First-principles data

| compound | space group | case | theory | lowest zone-center optical phonon frequency (negative if imaginary) [cm^-1] | average ε∞ | long-wavelength index of refraction (isotropic average) |
|---|---|---|---|---|---|---|
| LiMg6GaO8 | P4/mmm | +1% [110] uniaxial strain | PBE | 127.6 | 3.445 | 1.856 |